| crystal | space group | case | theory | remark | result |
|---|---|---|---|---|---|
| tetragonal (P42/nmc) phase of ZrO2 with cation-site Y on 12.5% of cation sites and anion-site F on 6.25% of anion sites | - | zero stress, one Zr28Y4O60F4 special quasirandom structure (SQS) | HSE06 | not checked against measurements; the tetragonal cell is distorted, and is tetragonal only on average | computed band gap (counting any defect levels) 5.8 eV |
| β-Si3N4 | P63/m | H on N's site, on the 2c site with 3 Si neighbours at a mean 1.73 Å | r2SCAN with HSE06 band edges | such peaks were too low in GaN | vertical emission energy for radiative electron capture by the +2 state 2.36 eV |
| amorphous indium-zinc oxide (1:5 In:Zn) | - | In atom (bonded to 5 O; 3.43 Å from the defect) at an O vacancy holding one H (charge -1; as H on metal; the missing O was bonded to 4 Zn; nearest metals Zn at 1.8 Å, Zn at 1.9 Å, Zn at 2.4 Å, Zn at 2.6 Å and Zn at 3.2 Å) | HSE06 on r2SCAN geometries | such values missed their lab check, which had only other elements; a learned potential made the glass; it may ionize in a larger cell; metals trap two of the electrons, and in HSE06 such forms are almost never as stable as charge +1 | QCC C_Q for In-115 113 MHz |
| interstitial O2 molecule in amorphous In-Ga-Zn oxide (In:Ga:Zn = 1:3:6) | - | at a void-edge site hosting molecular O2 (S = 1) at q = 0, neither O coordinated to a metal | HSE06 | a learned potential made the glass; not checked against measurements, and a related check on crystals missed; one site in one model | U_eff -0.41 eV |
| Si vacancy with added 2 H near the interface of SiO2 on 4H-SiC(11-20) | - | depth 2.3 Å in 4H-SiC, interface 1 | r2SCAN | one site in one model; this method missed its lab check | length of the C-H bond, charge -1 1.091 Å; C-H stretch harmonic vibrational frequency in the -1 charge state 3071 cm⁻¹; anharmonic C-H stretch wavenumber, charge state -1 2940 cm⁻¹; harmonic C-D stretch wavenumber at charge state -1 2254 cm⁻¹; anharmonic fundamental C–²H stretch wavenumber, charge state -1 2184 cm⁻¹ |
| H-covered Ru(0001) (1 ML, fcc sites) | - | HfCl4 adsorbed, simulation cell cross-section 1.01 nm² | RPBE//r2SCAN+rVV10 | not checked against measurements | molecular adsorption energy (negative if bound) 0.27 eV |
| amorphous In-Ga oxide (In:Ga = 1:5) | - | O atom (bonded to 1 In and 2 Ga; to 2 In and 2 Ga without the defect; 2.20 Å from the defect) at an O vacancy holding one H (charge -1; as H on metal; the missing O was bonded to 1 In and 3 Ga; nearest metals Ga at 1.5 Å, Ga at 2.1 Å, Ga at 2.1 Å, In at 2.3 Å and In at 3.5 Å) | r2SCAN | not checked against measurements; a learned potential made the glass; metals trap two of the electrons, and in HSE06 such forms are almost never as stable as charge +1; without the cell's charged background, about 0.2 eV higher per unit of positive charge; with the core hole its sign may differ | O 1s binding energy shift without final-state effects, relative to the O average in the defect-free film 0.11 eV; O 1s binding energy shift in the initial-state approximation, relative to the same atom without the defect -0.20 eV |
| a-InGaZnO4 at a low density of 5.53 g/cm³ | - | Zn atom (neighbours O at 2.01, 2.02, 2.03 and 2.47 Å; H at 1.71 Å; nearest metal Zn at 2.81 Å; 1.71 Å from the defect) at interstitial H (charge -1; as H on metal; nearest metals Zn at 1.7 Å, In at 1.9 Å, Zn at 2.9 Å, In at 2.9 Å and In at 3.4 Å) | LAK ΔSCF on r2SCAN geometries | not checked against measurements; a learned potential made the glass; usually not the lowest form at this charge; without the cell's charged background, about 0.2 eV higher per unit of positive charge | XPS chemical shift ΔEb of the Zn 2p level relative to its mean in the defect-free film 0.56 eV |
| h-BN-like Zn0.67Mg0.33O with 12.5% Ga and 6.25% compensating vacancies on the cation sublattice, constrained to be planar | - | zero stress, one Zn23Mg16Ga6O48 special quasirandom structure (SQS) | HSE06 on r2SCAN+rVV10 geometries | not checked against measurements | E_VBM − E_VBM(wurtzite), aligned at the anions 0.19 eV; CBM relative to wurtzite CBM (aligned at the anions) 0.10 eV |
| cubic strontium titanium oxide | - | tungsten interstitial (W_i) | HSE06 | a lower state may be missing; spin-orbit coupling matters here, and is left out; less sure for a partly filled d or f shell; the host's gap is unsure; this method missed its lab check | (5+/4+) charge transition level above the VBM 2.80 eV; (5+/4+) charge transition level below the CBM 0.53 eV; (4+/+) charge transition level above the VBM 3.04 eV; (4+/+) charge transition level below the CBM 0.29 eV; (+/0) charge transition level above the VBM 3.29 eV; (+/0) charge transition level below the CBM 0.04 eV |
| B-Ta2O5 | C2/c | interstitial Cr | HSE06 | a lower state may be missing; less sure for a partly filled d or f shell; the host's gap is unsure; this method missed its lab check | (5+/4+) charge transition level above the VBM 0.61 eV; (5+/4+) charge transition level below the CBM 4.15 eV; (4+/3+) charge transition level above the VBM 1.18 eV; (4+/3+) charge transition level below the CBM 3.58 eV; (3+/2+) charge transition level above the VBM 4.23 eV; (3+/2+) charge transition level below the CBM 0.53 eV |
| amorphous In-Ga-Zn oxide (In:Ga:Zn = 2:1:1) | - | O atom (bonded to 1 In, 1 Ga and 1 Zn; 1.89 Å from the defect) at interstitial H (charge +1; as a hydroxyl; nearest metals In at 2.5 Å, Ga at 2.7 Å, In at 2.7 Å, In at 2.8 Å and In at 3.1 Å) | LAK on r2SCAN geometries | such values missed their lab check; a learned potential made the glass | ¹⁷O quadrupolar coupling constant C_Q 3.50 MHz |
| wurtzite ZnO doped with 25% Cd on the cation sites | - | zero stress, one Zn36Cd12O48 special quasirandom structure (SQS) | LDA | the same calculation in r2SCAN+rVV10 missed its lab check; the gap is narrow, which makes responses unsure | ε∞ (E ⊥ c) 6.52; ε∞ (E ∥ c) 6.30 |
| bixbyite In2O3 | Ia-3 | Ge on In's site next to N on O's site, charge +3, spin 1/2, on the In site with 6 O at a mean 2.19 Å, about C1 symmetry, nucleus: In with 5 O at 2.12 to 2.15 Å, 2.88 Å from the atom with the most spin | DD-PBE0 on HSE06 geometries | the isotropic part lacks core polarization | ¹¹⁵In isotropic hyperfine constant -17.5 MHz; anisotropic ¹¹⁵In hyperfine interaction constant b (A∥ = a + 2b) 1.29 MHz |
| EtSH adsorbed on fluorinated monoclinic HfO2(001), with 7.6 bridging F per nm² | - | adsorbed as the whole molecule, 0.95 per square nanometre | r2SCAN+rVV10 | one of several forms of this termination; the surface is metastable, as it has a lower form | surface deformation energy 0.24 eV; deformation energy of the adsorbate 0.02 eV; interaction energy of the deformed adsorbate and surface -1.46 eV; Ec^nl contribution to E_ads -0.32 eV |
| isolated system of one neutral hydrogen atom and one neutral neon atom | - | lowest-energy electronic solution found, head-on encounter, energy as ECM | scalar-relativistic PBE0 | not checked against measurements | r_min at 1 eV 1.417 Å; r_min at 3 eV 1.043 Å; r_min at 10 eV 0.667 Å; r_min at 30 eV 0.4728 Å; r_min at 100 eV 0.311 Å; r_min at 300 eV 0.1885 Å |
| the reaction Cu(CH3CH(CH2)CH3)* + H* → Cu* + CH3CH(CH3)CH3* on Al-terminated θ-CuAl2(001) | - | - | harmonic transition-state theory on r2SCAN+rVV10//rev-vdW-DF2 | the same calculation in rev-vdW-DF2 missed its lab check on barriers; a lower minimum lies just before the saddle | log10 k_fwd (s⁻¹ per site, unit coverages) at 200 °C 6.5; log10 k_fwd (s⁻¹ per site, unit coverages) at 300 °C 7.6; log10 k_fwd (s⁻¹ per site, unit coverages) at 400 °C 8.4 |
| α-AlF3(01-12) with one added AlF3 unit | - | reaction Al* + F* + C2H6(g) → Al(C2H5)* + HF(g) at the added Al atom (originally bonded to 5 F), 1.92 nm² cell | RPBE//r2SCAN+rVV10 | not checked against measurements | ΔE_uptake of the ligand 1.84 eV |
| In(EtCp) adsorbed on hydroxylated α-Al2O3(0001), with 15.3 bridging OH per nm² | - | coverage 0.73 per nm², intact | r2SCAN+rVV10 | - | sum of the net atomic Bader charges over the adsorbate 0.03 e; adsorption-induced change in vacuum level, ΔE_vac 0.37 eV |
| gas-phase electron-impact dissociative ionization TiClBr + e⁻ → Br⁺ + TiCl + 2e⁻ | - | - | CCSD(T)//ωB97X-D3(BJ) | not checked against measurements | minimum energy thermochemically required for the reaction at 0 K 16.17 eV |
| zinc-blende GeSi | F-43m | Ca on Si's site | r2SCAN with HSE06 band edges | not converged with the cell's size | (+/0) charge transition level above the VBM 0.24 eV; (+/0) charge transition level below the CBM 0.85 eV |
| aqueous reaction with reactants H2O and SiH(GeH3)2(SiH3) and products Si(OH)(GeH3)2(SiH3) and H2 | - | 1 molar in pure water, molecules treated as undissociated, explicit solvent omitted | DLPNO-CCSD(T)/CBS//B3LYP-D4 plus ωB97M-V/SMD solvation | checked against only a few measurements | G(products) − G(reactants) at 25 °C -35.7 kJ/mol |
| α-quartz silicon(IV) oxide | - | beryllium dopant on a silicon site (BeSi), defect charge of -2 | r2SCAN | such values missed their lab check | initial-state O 1s core-level binding-energy shift relative to the perfect crystal, averaged over 4 atoms 1.6 Å from the defect center -4.10 eV; initial-state O 1s core-level binding-energy shift relative to the perfect crystal, averaged over 4 atoms 3.5 Å from the defect center -1.85 eV; initial-state O 1s core-level binding-energy shift relative to the perfect crystal, averaged over 2 atoms 3.6 Å from the defect center -1.52 eV; initial-state ΔBE(O 1s) vs. defect-free crystal (single atom at r = 3.9 Å from defect center) -1.81 eV |
| tetragonal rutile tin(IV) oxide | - | native oxygen interstitial (O_i), q = 0, point group C2 | RPBE at r2SCAN's lattice | - | O-O bond distance at the defect site 1.517 Å |
| HfO2/SiO2 on Si0.5Ge0.5(001) strained to Si | - | Ge atom (bonded to 4 Ge at 2.39 to 2.44 Å; 3.3 Å into the Si0.5Ge0.5 from the Si0.5Ge0.5/SiO2 interface at the channel's upper face) in a stack | HSE06 | one small model of the interface; the alloy is an ordered stand-in | net charge on Ge from ground-state IAO population analysis -0.02 e |
| SbHBr + H channel of gas-phase SbH2Br dissociation | - | - | ωB97M-V//ωB97X-D3(BJ) | not checked against measurements | dissociation energy at 0 K 2.66 eV |
| gas-phase reaction SbCl2(OEt) → SbCl2 + OEt | - | - | r2SCAN-D4//PBE0-D3(BJ) | not checked against measurements | BDE_298 286.2 kJ/mol |
| a-InGaZnO (In:Ga:Zn = 3:1:1) | - | O atom (bonded to 3 In and 1 Zn; 2.84 Å from the defect) at an O vacancy holding two H (charge 0; as two H on metals; the missing O was bonded to 3 In and 1 Ga; nearest metals Ga at 1.8 Å, In at 2.3 Å, In at 2.7 Å, In at 2.7 Å and In at 3.4 Å) | r2SCAN | such values missed their lab check; a learned potential made the glass; the sign means little, as η is near 1 | ¹⁷O quadrupolar coupling constant C_Q 1.94 MHz; electric-field-gradient (EFG) asymmetry η 0.93 |
| a-InGaZnO (In:Ga:Zn = 4:1:1) | - | In atom (with a share of the trapped electrons; neighbours O at 2.12, 2.14, 2.23 and 2.33 Å; nearest metal Zn at 2.57 Å; 2.33 Å from the defect) at interstitial H (charge -1; as a hydroxyl; nearest metals In at 2.3 Å, Zn at 2.4 Å, In at 2.6 Å, In at 2.7 Å and In at 3.4 Å) | r2SCAN | not checked against measurements; a learned potential made the glass; it may ionize in a larger cell; metals trap two of the electrons, and in HSE06 such forms are almost never as stable as charge +1; includes a lasting rearrangement of the glass; without the cell's charged background, about 0.2 eV higher per unit of positive charge; with the core hole its sign may differ | In 1s binding energy shift without final-state effects, relative to the In average in the defect-free film 0.04 eV; In 1s binding energy shift in the initial-state approximation, relative to the same atom without the defect -0.59 eV |
| isolated system of one neutral zinc atom and one neutral hafnium atom | - | state: lowest found, energy reference: free atoms | scalar-relativistic PBE0 | not checked against measurements | interaction potential at an internuclear distance of 0.8 Å 423.8 eV; interaction potential at an internuclear distance of 0.9 Å 252.7 eV |
| an N dangling bond (backed by two Al and one Ga) near the interface of SiO2 on the polar faces of Al0.25Ga0.75N | - | 0.8 Å into the Al0.25Ga0.75N from interface 2, the N face, (000-1), of Al0.25Ga0.75N against SiO2, total charge 0, reaction: N• + H2 → N-H + H | r2SCAN+rVV10 + transition-state theory with a kT/h prefactor | one path at one site in one model; not checked against measurements | log10(k_reverse [s⁻¹]) at 125 °C, incl. ZPE 6.4; log10(k_reverse [s⁻¹]) at 400 °C, incl. ZPE 9.3 |
| half-Heusler MgPdSb | F-43m | r2SCAN structure | PBEsol + Boltzmann transport with a constant relaxation time | the same calculation in r2SCAN missed its lab check on Hall coefficients for a constant mean free path | low-field Hall coefficient R0 at T = 295 K 1.58 ×10⁻¹⁰ m³/C |